Calculated properties

crystal; symmetry; system; functional; formation energy [eV]
HgZn4S5; I-4; neutral Hg vacancy, 40-atom cell, from the pure elements; DFT-PBEsol; 2.92